Computed values

Within r2SCAN+rVV10, a free-standing (-111) film of 6 cation layers cut from monoclinic (P21/c) Hf0.5Zr0.5O2 (Hf and Zr in alternate planes, with 2 H2O taken up on each face, doped with 2 Y for Hf and 1 O vacancy per 44 Å² cell, dopants in the outermost cation layer at the face with the higher vacuum level before doping) (remark: not checked against measurements) is found to have a mean effective coordination number of Y of 6.0, a mean bond length of Y of 2.271 Å, a mean Bader charge of Y of 2.24 e, a shortest distance from Y to Y of 3.60 Å, a shortest distance from Y to O vacancy of 3.78 Å and a mean change in the bond vectors far from the dopants of 0.01 Å.
Within r2SCAN+rVV10, a free-standing (100) slab of polar orthorhombic (Pca21) HfO2 with 6 cation layers (polar axis c, 1×2 cell, bare, doped with 1 Y for Hf and 1 interstitial H per 51 Å² cell, dopants in the middle layers) (remark: not checked against measurements; the doped film is only metastable) is found to have a mean effective coordination number of Y of 6.7, a mean bond length of Y of 2.271 Å, a mean Bader charge of Y of 2.25 e, a shortest distance from Y to H of 2.55 Å and a mean change in the bond vectors far from the dopants of 0.05 Å.
Within r2SCAN+rVV10, a free-standing (101) film of 6 cation layers cut from anatase (I41/amd) TiO2 (2×1 cell, bare, doped with 1 Y for Ti and 1 interstitial H per 39 Å² cell, dopants in the outermost cation layer) (remark: not checked against measurements) is found to have a mean effective coordination number of Y of 5.0, a mean bond length of Y of 2.165 Å, a mean Bader charge of Y of 2.25 e, a shortest distance from Y to H of 2.97 Å and a mean change in the bond vectors far from the dopants of 0.01 Å.